First-principles data

At the DFT (PBEsol) level, BaLaFeRuO6 (P-42c) (remark: doubtful) shows a formation enthalpy of -2.17 eV/atom.